Calculated properties

| compound | functional | remark | result |
|---|---|---|---|
| reaction Mo(OH)* + H* → Mo* + H2O* on Si-terminated hexagonal MoSi2(10-11) | rev-vdW-DF2 | the saddle is only one stage's, and another may be higher; DFT didn't follow the whole path | length of the breaking Mo-O bond in the transition state 2.13 Å; d(O–H) at the transition state for the incipient bond 1.36 Å; imaginary frequency of the transition state (magnitude, rigid slab) 1296 cm⁻¹; net adsorbate charge at the transition state from Bader analysis -0.10 e; change in forward activation energy on including zero-point energy -0.03 eV |
| MoO₂Br₂* → MoOBr₂* + O* on Mo(110) | rev-vdW-DF2 | it probably has a faster way to split; further bonds break past the saddle | length of the breaking Mo-O bond in the transition state 2.71 Å; imaginary frequency of the transition state (magnitude, rigid slab) 41 cm⁻¹; net adsorbate charge at the transition state from Bader analysis -2.51 e; change in forward activation energy on including zero-point energy -0.02 eV |
| dissociation of MoO(NH₃)(OH)* into MoO(NH₃)* and OH* on Mo/N-terminated β-Mo₂N(001) | rev-vdW-DF2 | - | length of the breaking Mo-O bond in the transition state 2.89 Å; imaginary frequency of the transition state (magnitude, rigid slab) 142 cm⁻¹; net adsorbate charge at the transition state from Bader analysis -0.70 e; change in forward activation energy on including zero-point energy -0.02 eV |